Calculated properties

thermal ALD of iridium on Ir(111) from cyclopentadienylbis(ethylene)iridium(I) with consecutive O2 and CH3OH pulses, doses: 10 Pa for 2 s then 100 Pa for 10 s then 100 Pa for 10 s, with 5 s purges
functional: a mean-field microkinetic model on r2SCAN+rVV10//rev-vdW-DF2 (worse than guessing on published processes)
remark: this model missed its lab check; the model has no sink for the precursor's carbon, so any that stays limits growth; self-limited growth
net Ir growth per cycle (300 °C): 0.43 atoms/nm²